Within r2SCAN+rVV10, the In(101)/B-ended CuAl2-structured W2B(001) interface is found to have an interfacial work of separation of 1.85 J/m^2, a W_adh (upper limit 2 × metal surface energy) of 1.03 J/m^2, a contact angle θ of 0 degrees and an equilibrium interfacial distance d0 of 1.94 angstrom.
Within r2SCAN+rVV10, Ni(001) on TiB(101) (FeB structure) (remark: this method failed its lab check) is found to have an interfacial work of separation of 4.59 J/m^2, a W_adh (upper limit 2 × metal surface energy) of 4.59 J/m^2 and a contact angle θ of 55 degrees.
the Cu(001)/V-ended 211 MAX-structured V2AlC(0001) interface was studied in r2SCAN+rVV10, where its interfacial work of separation equals 4.46 J/m^2, its W_adh (upper limit 2 × metal surface energy) equals 4.04 J/m^2, its contact angle θ equals 0 degrees and its equilibrium interfacial distance d0 equals 2.08 angstrom.
P4/nmm InBi(001) on P-4m2 Ga2AsP(001) [zincblende (100)] was studied in r2SCAN+rVV10 (remark: this method failed a lab check: work of separation), where its interfacial work of separation equals 0.39 J/m^2.